{"formula": "gaseous nPrCHO", "case": "name: butanal", "xc": "ωB97M-V//ωB97X-D3(BJ)", "ΔE for cation relaxation from the neutral equilibrium structure [eV]": -0.12}
{"formula": "adsorbate-free α-Al2O3(0001)", "case": "ordered monolayer of the amine C6H7N (R-NH2 → RNH2*, R = phenyl), 3.41 molecules/nm², 2 per cell", "xc": "optB88-vdW on rev-vdW-DF2 geometries", "remark": "not checked against measurements", "grafting energy per molecule from the vapour onto the ungrafted surface (favourable when negative) [eV]": -2.02}